First-principles data

At the rev-vdW-DF2 level, CH<sub>3</sub>CH(CH<sub>3</sub>)OH* → CH<sub>3</sub>C(CH<sub>3</sub>)OH* + H* on Ru(0001) at a TMM precoverage of 2.9 nm⁻² (1.02 nm² cell, tmm: trimethylenemethane) (remark: this method missed its lab check on clean surfaces' barriers) shows a barrier height from the adsorbed reactant to the transition state of 1.38 eV and an apparent activation energy relative to the gas-phase reactant of 1.04 eV.